Formula  Symmetry  System  Method  Remark  Electron affinity [eV]
In3AlO6  P-6m2  (11-20) surface, 3.4 Å thick  PBEsol  -  4.9
Sn2PtS4Se2  -  neutral sulfur vacancy (V_S) (site 2 of 4) in a sheet, calculated in a cell of 27 atoms  r2SCAN+SOC  doubtful  4.8
VOF3  -  neutral O vacancy in a sheet, 40-atom cell  r2SCAN  doubtful  6.7
TlNi3O6  C2/m  (1 0 0) surface, 9.4 Å thick  r2SCAN  -  6.2
HfSn4S9Se  Cm  2D form, N = 2 layers  r2SCAN+D3(BJ)  -  5.6
GaAlBi2  R3m  (11-20) surface, 4.5 Å film  r2SCAN  -  3.6
Li3NbO4  Pmn2_1  (1 1 0) surface, 8.5 Å thick  HSE06  -  0.9
InGa2TeSe2  Cm  2D form, 1-layer  PBEsol+D3(BJ)  doubtful  4.0
Y2NBi  P4/nmm  (1 0 0) surface, 9.0 Å thick  r2SCAN  -  2.8
CsGaBr4  Pnma  (0 0 1) surface, 10.0 Å thick  HSE06  -  3.0
InGa3PAs3  P1  (0 1 0) surface, 4.0 Å thick  optPBE-vdW  -  3.8
Ag2GeSSe2  Cmc2_1  (0 1 0) surface, 3.6 Å thick  HSE06  -  3.5
CoAsS  Pca2_1  (0 1 0) surface, 5.5 Å thick  r2SCAN  -  4.7
Sr2La4Sn3O2  I4/mmm  (1 0 1) surface, 9.7 Å thick  HSE06  -  2.3
TiMn2S6  -  2D form  HISS  -  5.4
Rb2Se5  C2/m  (0 1 0) surface, 21.2 Å thick  MGGAC  -  3.2
Pt2S3Se  -  2D form  SCAN+rVV10  -  4.5
MgPbSSe  P-6m2  (11-20) surface, 9.9 Å thick  r2SCAN  -  3.9
MnAs2F12  -  neutral F vacancy (site 5 of 6) in a sheet, 45-atom cell  HISS  -  8.2
CsK2At3  P-3m1  (10-10) surface, 9.0 Å film  LDA  -  2.5
CdInSbS  R3m  (11-20) surface, 4.4 Å thick  TM  -  3.3
Rb4IrO4  I4/m  (1 0 0) surface, 12.2 Å thick  r2SCAN+D3(BJ)-ATM  not the ground state  1.0
Ca2NH  R-3m  (11-20) surface, 3.5 Å film  HISS  -  1.0
LaCN2F  Cmcm  (1 0 0) surface, 5.8 Å thick  HSE06  -  1.4
AgPbSeF  P4/nmm  (1 0 0) surface, 6.1 Å thick  r2SCAN  -  3.7
Rb2CuAuCl6  I4/mmm  (100) surface, 7.0 Å film  HSE06  -  4.8
GeO2  Pna21  (010) surface, 14.3 Å film  HSEsol  -  5.2
GeSi2  I4_1/amd  (1 1 0) surface, slab thickness 12.4 Å, H-passivated  LDA  -  3.8
KHO  P21/c  (010) surface, 5.9 Å film  HSE06  -  0.7
CsZnInP2  C2/m  (0 1 0) surface, 8.3 Å thick  r2SCAN  -  2.9
Sr3SiCl2  Immm  (0 1 0) surface, 13.2 Å thick  HSE06  -  1.3
Gd2Te3  Pnma  (100) surface, 11.9 Å film  r2SCAN  -  5.2